Crystal, Space group, Case, Method, Result
GaAlSb2, Cm, "+1.6% uniaxial strain along [001], other dimensions held", LDA, mean distance to the nearest neighbour 2.643 Å; shortest distance from Ga to its first shell of neighbours 2.629 Å; longest distance from Ga to its first shell of neighbours 2.654 Å
Rb2AuInI6, "P4/mmm, No. 123", cell parameters taken from Cs2AuInI6, PBE, mean distance to the nearest neighbour 3.187 Å; mean distance from the Rb site to its 12 nearest neighbours 4.255 Å
MoReS4, -, "2D form, under an in-plane biaxial strain of +3%", r²SCAN, mean distance to the nearest neighbour 2.390 Å; height between the outermost atoms 3.048 Å; shortest distance from Mo to its first shell of neighbours 2.409 Å; longest distance from Mo to its first shell of neighbours 2.449 Å
Sn3ZnO4, -, "2D form, under an in-plane biaxial strain of +1.5%", PBEsol, mean distance to the nearest neighbour 2.096 Å; height between the outermost atoms 2.350 Å; shortest distance from Sn to its first shell of neighbours 2.205 Å; longest distance from Sn to its first shell of neighbours 2.286 Å
vanadium nitride, "P-6m2, No. 187", cell parameters taken from WN, PBEsol, mean distance to the nearest neighbour 2.185 Å; mean distance from the V site to its 6 nearest neighbours 2.185 Å
β-silicon nitride, "P63/m, No. 176", "+1.5% [0001] uniaxial strain, lateral dimensions fixed", PBEsol, mean distance to the nearest neighbour 1.741 Å; shortest distance from Si to its first shell of neighbours 1.737 Å; longest distance from Si to its first shell of neighbours 1.754 Å
ZnN2O6, "Pa-3, No. 205", "(110) in-plane biaxial strain of -4.5%, no out-of-plane cell relaxation", PBEsol, mean distance to the nearest neighbour 1.345 Å; shortest distance from N to its first shell of neighbours 1.252 Å; longest distance from N to its first shell of neighbours 1.256 Å
germanium selenide, -, "2D form, under an in-plane biaxial strain of +3%", PBEsol, mean distance to the nearest neighbour 2.497 Å; height between the outermost atoms 2.582 Å; shortest distance from Se to its first shell of neighbours 2.497 Å; longest distance from Se to its first shell of neighbours 2.684 Å
Nb2MoReS8, Pmm2, "+1.6% uniaxial strain along [100], other dimensions held", PBE+D3(BJ), mean distance to the nearest neighbour 2.410 Å; shortest distance from Nb to its first shell of neighbours 2.444 Å; longest distance from Nb to its first shell of neighbours 2.460 Å
ZnHgSTe, "R3m, No. 160", cell parameters taken from CdHgSTe, PBEsol, mean distance to the nearest neighbour 2.531 Å; mean distance from the Zn site to its 4 nearest neighbours 2.622 Å
Ag3Cu3Sn2, "Pm, No. 6", "+2% [001] uniaxial strain, lateral dimensions fixed", PBE, mean distance to the nearest neighbour 2.806 Å; shortest distance from Ag to its first shell of neighbours 2.753 Å; longest distance from Ag to its first shell of neighbours 3.143 Å
GeBiGaSe4, -, 2D form, PBE, mean distance to the nearest neighbour 2.635 Å; height between the outermost atoms 10.55 Å; lattice constant a 3.909 Å; lattice constant b 6.990 Å; mean distance from the Ga site to its 3 nearest neighbours 2.551 Å